formula; space group; case; functional; remark; surface energy γ [J m⁻²]
hexagonal ordered Zr0.25Ti0.75(21-31) slab; P6_3/mmc; -; r²SCAN; -; 2.07
Ni3ZnN; Pm-3m; (100) surface, no spin; r²SCAN; -; 1.62
hexagonal Sb2Te; P-3m1; (01-13) surface; r2SCAN+D4; -; 0.43
hexagonal LaPbPd(10-10) slab; P-62m; -; r²SCAN; -; 0.95
monoclinic Ge2IrLa2(20-1) slab; C2/m; -; r²SCAN; -; 0.63
tetragonal SiVZr(111) slab; P4/nmm; -; GGA-PBEsol; -; 2.43
monoclinic C2HfZr2(001) slab; C2/m; -; r²SCAN; -; 2.44
fluorite-type PtSn2(111) slab; -; -; LDA; -; 0.72
monoclinic Cd2Li2O3(001) slab; C2/m; -; r²SCAN; -; 0.63
orthorhombic Ca5In2Sb6(110) slab; Pbam; -; r²SCAN; -; 0.56
CaLa3O4Se3; Amm2; (101) surface; r²SCAN; -; 0.64
triclinic N8Sc3Zr4(120) slab; P-1; -; r²SCAN; -; 1.34
Pb4SnTeS4; R3m; (10-17) surface; r2SCAN+rVV10; -; 0.38
cubic Mo3NZn2(111) slab; P4_132; -; r²SCAN; -; 2.26
Hf3BN2; Immm; (103) surface; r²SCAN; -; 1.66
Sc2Au2Sn; P4/mbm; (201) surface; r²SCAN; -; 1.11
hexagonal ScSiW(10-12) slab; P-62m; -; LDA; -; 2.37
monoclinic Cd2InSb5(110) slab; C2/m; -; r2SCAN+rVV10; perhaps lowered by a distortion; 0.42
hexagonal BaGe3O9Zr(10-12) slab; P-6c2; -; r²SCAN; -; 1.21
VZn2; I4/mmm; (107) surface; r²SCAN; -; 1.69
FeNb4V3Se20; Pm; (20-3) surface; r2SCAN+rVV10; -; 0.27
monoclinic K4(CO3)2·3H2O(010) slab; C2/c; -; r²SCAN; -; 0.33
orthorhombic CGaZr3(150) slab; Cmcm; -; r²SCAN; -; 1.98
tetragonal BCu2InSe4(102) slab; I-4; -; r2SCAN+rVV10; -; 0.53